DFT results

Compound & Case & Method & Highest normal-mode frequency (harmonic) [cm-1] \\
\hline
[CuBr$_2$]⁻ in aqueous solution & linear, singlet & B3LYP-D4/C-PCM with no outer waters & 310 \\
aqueous [TeO(C2HO4)2(OH)3]⁻ & octahedral, singlet, ligand bound by 2 carboxyl O, protonated at carboxyl O ×2; ligand, in any protonation state: oxalate & B3LYP-D4/C-PCM with no outer waters & 3719 \\
aqueous [Ni(C3H4N2)2(OH)(H2O)3]⁺ & octahedral, triplet, ligand bound by 2 ring N, protonated at ring N ×2; ligand, in any protonation state: imidazole & B3LYP-D4/C-PCM with no outer waters & 3832 \\
[Ge(C$_4$H$_3$O$_5$)(OH)$_3$]2- (solvent: water) & trigonal bipyramidal, singlet, ligand bound by 1 alcohol O and 1 carboxyl O; ligand, in any protonation state: L-malate & B3LYP-D4/C-PCM with no outer waters & 3808 \\
aqueous [Co(C$_6$H$_{15}$NO$_3$)(H$_2$O)$_2$]²⁺ ion & distorted octahedral, quartet, ligand bound by 3 alcohol OH and 1 amine N, protonated at coordinated alcohol O ×3; ligand, in any protonation state: triethanolamine & B3LYP-D4/C-PCM with no outer waters & 3835 \\
aqueous [MoO3(HPO4)]²⁻ & tetrahedral, singlet, ligand bound by 1 phosphoryl O, protonated at phosphoryl O; ligand, in any protonation state: phosphate & B3LYP-D4/C-PCM with no outer waters & 3764 \\
[Zr(C$_4$H$_5$NO$_4$)(OH)$_2$(H$_2$O)$_2$] species in an aqueous medium & distorted pentagonal bipyramidal, singlet, ligand bound by 1 amine N and 2 carboxyl O; ligand, in any protonation state: L-aspartate & B3LYP-D4/C-PCM with no outer waters & 3831 \\
aqueous [Cr(HSO$_4$)(H$_2$O)$_5$]²⁺ ion & octahedral, quartet, ligand bound by 1 sulfuryl O, protonated at sulfuryl O; ligand, in any protonation state: sulfate & B3LYP-D4/C-PCM with no outer waters & 3783 \\